Calculated properties

Q: What does r2SCAN+rVV10 give for tetragonal P42/nmc Hf0.5Zr0.5O2 with Ga substituting 6.25% of the cation sites and charge-compensating vacancies on 1.56% of the O sites (clamped to the polar phase's (111) plane at +1% biaxial strain, in its own lowest orientation, one quasi-random Hf15Zr15Ga2O63 cell) (remark: the tetragonal cell is distorted, and is tetragonal only on average)?
A: The effective coordination of Ga atoms is 4.0, the mean bond length at Ga sites is 1.897 Å, the effective coordination of Hf atoms is 6.4, the mean bond length at Hf sites is 2.125 Å, the effective coordination of Zr atoms is 6.5 and the mean bond length at Zr sites is 2.145 Å.